## CdGeO3 [R-3c]
PBEsol+D3 results
hole eff. mass (directional harmonic avg.): 1.909 m_e